HSE06@PBE gives a 2D form of SnBi2Te4 a valence band maximum below the vacuum level of 5.12 eV. PBE gives VMoGeSi3 (space group Amm2) a heat of formation of -0.36 eV atom⁻¹. PBEsol predicts that WSi2C3 (space group P3m1, No. 156) has a heat of formation of 0.06 eV atom⁻¹. rSCAN predicts that TaNiGeSi (space group Pm) has a near-Fermi-level density of states (DOS, window half-width ≈ 0.2 eV) of 0.392 states/eV per atom. PBEsol gives PbHfO3 (space group I4/m, No. 87) an orientationally averaged effective hole mass (harmonic average) of 1.218 m0. r²SCAN+D3(BJ) predicts that WPtSe2Te2 (space group P3m1) has a near-Fermi-level density of states (DOS, window half-width ≈ 0.2 eV) of 0.473 states/eV per atom. PBE+D3(BJ) gives NaI (space group Fm-3m, No. 225) a heat of formation of -1.54 eV atom⁻¹. In the lab, NaI (Fm-3m) shows a formation enthalpy of -287.9 kJ/mol, or -1.492 eV/atom (rock salt (B1), 298 K). SevenNet-0 (machine-learned potential) predicts that AuNiSe2 (space group Amm2, No. 38) (at 6 gigapascals) has a cell volume per atom of 20.4 Å³ per atom. MACE-MPA-0 (machine-learned potential) predicts that Mn2AlGa2 (space group Cmmm, No. 65) has a softest optical mode frequency at q = 0 (negative if unstable) of 55.21 cm^-1. MACE-MPA-0+D3(BJ) (machine-learned potential) gives LaYAl2O6 (space group R32) (-1.6% uniaxial strain along [0001]) a cell volume per atom of 10.5 Å³ per atom. HSE06 predicts that ordered Hg0.5Zn0.5Se (space group P3m1, No. 156) (at 4.5 gigapascals) has a theoretical direct band gap of 0.722 eV. PBEsol gives ZrWAlC (space group P-3m1) (P3m1 order with 17% unlike pairs) a near-Fermi-level density of states (DOS, window half-width ≈ 0.4 eV) of 0.383 states/eV per atom and an energy relative to the P-6m2 ordering of 3.152 meV per atom.